Simulation summary

Compound; Functional; Longitudinal speed of sound [km/s]; Transverse speed of sound [km/s]; Debye temperature [K]; measured
hexagonal close-packed Re; vdW-DF-cx; 5.48; 2.95; 401; longitudinal speed of sound 5360 m/s (hcp, 293 K), transverse speed of sound 2930 m/s (hcp), Debye temperature 415 K (hcp)